Simulation summary

dimorphite (As4S3) in Pnma by r²SCAN+D3(BJ) -> orientationally averaged effective hole mass (harmonic average) 2.329 m0
C30H12O4 in P-1, No. 2, under 2 GPa by r²SCAN+D3(BJ) -> orientationally averaged effective hole mass (harmonic average) 1.407 m0